DFT results

Q: What does r2SCAN meta-GGA give for the (010) surface of VMo3 (space group Immm) (4.4 Å film)?
A: The average nearest-neighbor distance ⟨d_NN⟩ is 2.512 Å, the film thickness (nucleus to nucleus) is 2.070 Å and the minimum nearest-neighbour distance is 2.474 Å.